2H-MoS2, O_S-F_S complex, 2H polytype, at the measured lattice, charge 0, Cs symmetry, local vibrational mode: the highest of 4
functional: r²SCAN
isotopic shift in harmonic frequency when the defect's ¹⁶O is replaced by ¹⁸O: -23.2 cm-1

wurtzite ZnO (P6_3mc), Si_Zn-Cu_Zn complex, charge +1, C1 symmetry, local vibrational mode: the 2nd highest of 6
functional: r²SCAN
remark: its lab check passed, but had no case like this
²⁸Si→³⁰Si isotope shift of the harmonic frequency for the defect's Si atom: -12.0 cm-1
harmonic wavenumber shift Δν for ¹⁸O-for-¹⁶O substitution at one oxygen atom 1.67 Å from the defect's silicon: -14.9 cm-1

3C-SiC (F-43m), Si_i defect, 3C polytype, charge 0, C2v symmetry, local vibrational mode: the 2nd highest of 4, mostly of atoms other than the defect's Si
functional: r²SCAN
remark: may lie within the host's longitudinal optical band
²⁸Si→³⁰Si isotope shift of the harmonic frequency for the defect's Si atom: -2.6 cm-1

zinc-blende InP (F-43m), Be on In's site next to O on P's site, charge +2, Cs symmetry, local vibrational mode: the 2nd highest of 8 found about its light atoms
functional: r²SCAN
isotopic shift in harmonic frequency when the defect's ¹⁶O is replaced by ¹⁸O: -13.2 cm-1

wurtzite GaN, F_i-S_N complex, charge 0, Cs symmetry, local vibrational mode: the 7th highest of 7, mostly of atoms other than the defect's F, in a phonon gap
functional: r²SCAN
remark: its lab check passed, but had no case like this
Δω_harm (³²S → ³⁴S, one S at 2.35 Å from the defect F atom): -7.6 cm-1